Crystal	System	Functional	Sc–Si distance (center to ligand) [angstrom]	Smallest ∠(Si–Sc–Si) [deg]	Widest Si–Sc–Si angle [deg]
gaseous Sc(SiH3)3⁻	doublet, anion of: tris(silyl)scandium	ωB97X-D3(BJ)	2.817	118	122